[r²SCAN+rVV10] tetragonal P4mm PbZr0.5Ti0.5O3(001) ferroelectric capacitor with Ir(001) electrodes under short-circuit boundary conditions, 16 cation planes thick, ending in (Zr,Ti)O2 below and PbO above, ordered alloy, fcc Ir strained to fit the film, abrupt single-domain model, polarized toward the top interface, planes counted from the interface that the polarization points away from (remark: not checked against measurements): Bader charge averaged over the cations in cation plane 1 = 2.37 e, Bader charge averaged over the cations in cation plane 2 = 1.40 e, Bader charge averaged over the cations in cation plane 3 = 2.45 e, Bader charge averaged over the cations in cation plane 4 = 1.40 e, Bader charge averaged over the cations in cation plane 5 = 2.45 e, Bader charge averaged over the cations in cation plane 6 = 1.40 e
[r²SCAN+rVV10] a shorted capacitor of polar (Pca21) Hf0.5Zr0.5O2 (111) between Ru(0001) electrodes, 6 cation planes thick, ordered alloy, hcp Ru strained to fit the film, abrupt single-domain model, polarization counted from cubic fluorite, with Zr in place of all the outermost cations at its top interface, polarized toward the top interface, planes counted from the interface that the polarization points away from (remark: not checked against measurements): Bader charge averaged over the cations in cation plane 1 = 2.57 e, Bader charge averaged over the cations in cation plane 2 = 2.67 e, Bader charge averaged over the cations in cation plane 3 = 2.67 e, Bader charge averaged over the cations in cation plane 4 = 2.67 e, Bader charge averaged over the cations in cation plane 5 = 2.67 e, Bader charge averaged over the cations in cation plane 6 = 2.52 e
[r²SCAN+rVV10] w-GaN(0001) capacitor with NiO2-terminated LaNiO3(001) electrodes under short-circuit boundary conditions, 8 cation planes thick, cubic perovskite LaNiO3 strained to fit the film, single domain, planes counted from the interface that the polarization points away from (remark: not checked against measurements; an electrode reconstructed; an interface reacted): Bader charge averaged over the cations in cation plane 1 = 1.74 e, Bader charge averaged over the cations in cation plane 2 = 1.62 e, Bader charge averaged over the cations in cation plane 3 = 1.62 e, Bader charge averaged over the cations in cation plane 4 = 1.62 e, Bader charge averaged over the cations in cation plane 5 = 1.62 e, Bader charge averaged over the cations in cation plane 6 = 1.62 e
[r²SCAN+rVV10] a shorted capacitor of wurtzite AlN (0001) between Al(111) electrodes, 12 cation planes thick, fcc Al strained to fit the film, abrupt single-domain model, planes counted from the interface that the polarization points away from (remark: not checked against measurements; an electrode reconstructed): Bader charge averaged over the cations in cation plane 1 = 2.40 e, Bader charge averaged over the cations in cation plane 2 = 2.40 e, Bader charge averaged over the cations in cation plane 3 = 2.40 e, Bader charge averaged over the cations in cation plane 4 = 2.40 e, Bader charge averaged over the cations in cation plane 5 = 2.40 e, Bader charge averaged over the cations in cation plane 6 = 2.40 e